formula; symmetry; case; theory; remark; result; experiment
Pd5Te; C2/m; (010)-oriented surface, 11.9 Å thin film; HSE; -; E_vac − E_F 4.54 eV; -
Mn2Ni3Si; P63/mmc; -; HSE; -; "mean density of states in a window of roughly ±0.4 eV centred on E_F 0.321 states/eV per atom; degree of spin polarisation around E_F 4.13 %; maximum local spin moment 4.234 Bohr magnetons"; -
B11 TiAu; -; zirconium on the gold site (ZrAu), 6.25% Zr substitution; GGA-PBEsol; -; mean density of states in a window of roughly ±0.4 eV centred on E_F 0.728 states/eV per atom; -
c-zirconium(IV) nitride; -; -; RS-DDH+SOC; -; "calculated largest energy gap near the Fermi level 1.269 eV; calculated gap between the highest occupied and lowest unoccupied levels 1.269 eV"; band gap 1.6 eV (cubic (c-Zr3N4))
Sc3ZnAl3Ge2; P-62m; -; LDA; doubtful: it includes the strain energy of another functional's geometry; E_form -0.63 eV/atom; -
K2HOBr; P21/m; (010)-oriented surface, 4.2 Å thin film; r²SCAN; -; VBM depth below vacuum 5.22 eV; -
alpha-tungsten(VI) oxide; P4/ncc; tellurium on the tungsten site (TeW), sublattice concentration 1/8; r²SCAN; -; ΔE_sub 6.26 eV; -
V3W3Mo; P-1; rhenium on the molybdenum site (Re_Mo), sublattice concentration 1/4; LDA; -; mean density of states in a window of roughly ±0.4 eV centred on E_F 0.692 states/eV per atom; -
Cu6TaNbSe8; I-4m2; Sb substituting for Se (next to 3 Cu and 1 Ta), 1 in 16; GGA-PBEsol; -; ΔE_sub 1.94 eV; -
CeBr3 (cerium(III) bromide); P63/m; (10-10)-oriented surface, 13.8 Å thin film; MACE-MPA-0 (machine-learned potential); -; surface energy per unit area 0.03 J/m^2; -
La2Zn2CdGa2; C2/m; -; r²SCAN; -; "mean density of states in a window of roughly ±0.4 eV centred on E_F 0.534 states/eV per atom; Hill shear modulus 32.18 GPa; Hill-averaged Young's modulus 82.59 GPa; ΔH_mix relative to La2Zn3Ga2 (C2/m) and La2Cd3Ga2 (C2/m) -26.11 meV per atom; Poisson's ratio from the Hill-averaged bulk and shear moduli 0.283; speed of sound (longitudinal, polycrystalline) 3.909 km/s"; -
W3SnS7Se; P3m1; Bi substituting for S (site 7 of 7), 1 in 21; HISS; -; mean density of states in a window of roughly ±0.4 eV centred on E_F 0.130 states/eV per atom; -
LaAg4Al2; I4/mmm; (100) surface, 7.0 Å film; HSE; doubtful; mean density of states in a window of roughly ±0.2 eV centred on E_F 0.423 states/eV per atom; -
GaAlInN3; Cc; -; r²SCAN; -; "lowest photon energy hν with α ≥ 10 μm⁻¹ 3.328 eV; reflectance (589 nm) 18.97 %; refractive index at 589 nm 2.525; refractive index at 193 nm 2.466; imaginary part of the refractive index at 193 nm 1.236"; -
CaZnPH; R-3m; (11-20)-oriented surface, 6.0 Å thin film; r²SCAN; -; VBM depth below vacuum 4.27 eV; -
MnFe6Al5; -; (010) film, about 12 Å thick ({110} on the underlying cubic axes); GGA-PBEsol; -; E_vac − E_F 4.75 eV; -
Hf4TiN4; I4/m; (001)-oriented surface, 4.5 Å thin film; TM; -; mean density of states in a window of roughly ±0.2 eV centred on E_F 0.433 states/eV per atom; -
6R-TaSe2; R3m; Mg substituting for Ta (site 1 of 2), 1 in 8; MACE-MPA-0 (machine-learned potential); doubtful: it includes the strain energy of another functional's geometry; ΔE_sub 0.61 eV; -
Ba2MgH6; Fm-3m; (111)-oriented surface, 9.2 Å thin film; GGA-PBEsol; -; E_vac − E_CBM 1.08 eV; -
Zr2Pd4ZnAl; P-3m1; In substituting for Pd (next to 4 Pd, 3 Zn and 4 Zr), 1 in 16; MACE-MPA-0 (machine-learned potential); -; ΔE_sub 1.13 eV; -
Ca3Ag2Al7; R-3m; -; HISS; -; mean density of states in a window of roughly ±0.4 eV centred on E_F 0.308 states/eV per atom; -
NiCu2Sn4; C2/m; -; PBEsol+DMFT; -; "largest local d moment surviving at long times in the paramagnet 0.023 Bohr magnetons; largest instantaneous d-shell magnetic moment 0.945 Bohr magnetons; quasiparticle mass renormalisation 1.068"; -
ScTi3Co6Ni2; R3m; -; SOGGA; -; calculated band gap 0.00 eV; -
ScGa3Al3N7; R3m; -; r²SCAN+D3(BJ); -; E_form -1.04 eV/atom; -